Calculated properties

We ran DFT (r2SCAN) on N migration by the vacancy mechanism in HfSiO4 (I41/amd) (path: the lowest for long-range travel along one line, on O's site, paired with a vacancy of O, charge -1) (remark: a rival form or path lies close; not checked against measurements) and found that its lowest principal value of the saddle's elastic dipole less the ground state's orientation average (positive if it expands the crystal) is 0.8 eV, its middle principal value of the saddle's elastic dipole less the ground state's orientation average (positive if it expands the crystal) is 5.6 eV and its highest principal value of the saddle's elastic dipole less the ground state's orientation average (positive if it expands the crystal) is 16.0 eV.